Simulation summary

- KZn2H5 [Pnma]: HSE06 hybrid DFT theoretical least direct gap 4.79 eV
- yttrium sesquitelluride (Y$_{2}$Te$_{3}$) [C2/m]: HSE06 hybrid DFT theoretical least direct gap 1.99 eV, theoretical band gap with spin-orbit coupling 1.16 eV